Computed values

LaYAuSi3 (lanthanum yttrium gold silicide) [#69], Cu-for-Au substitution, 1 in 4 by DFT (r2SCAN) -> electronic density of states near the Fermi level (within about 0.4 eV) 0.333 states/eV per atom